Calculated properties

Within OFR2, trigonal Y3IrPdAgIn3 (P3) is found to have an electronic density of states near the Fermi level (within about 0.4 eV) of 0.555 states/eV per atom.